Computed values

crystal	space group	method	average distance from K to its 8 nearest neighbors [angstrom]
Cs4K3RbHg4Te4	P222	HSE06	3.748